hydrogen at an interstitial site near the junction of orthorhombic-phase HfO$_2$(100) and amorphous SiO$_2$, orthorhombic HfO$_2$, 6.1 Å from interface 2, O CN = 1 at q = +1, Hf CN = 2 at q = -1 by DFT-r2SCAN (remark: one site in one model; shallow levels aren't counted; its depth differs with its charge) -> equilibrium defect charge state for E$_F$ at the orthorhombic HfO$_2$ VBM 1 e, lowest-formation-energy charge state at the CBM of orthorhombic HfO$_2$ -1 e
V_O near the interface of orthorhombic HfO$_2$ with its (100) face on amorphous Al$_2$O$_3$, 2.1 Å into orthorhombic HfO$_2$ from interface 2, site bonded to 3 Hf by DFT-HSE06 (remark: one site in one model; shallow levels aren't counted) -> equilibrium defect charge state for E$_F$ at the orthorhombic HfO$_2$ VBM 2 e, lowest-formation-energy charge state at the CBM of orthorhombic HfO$_2$ -2 e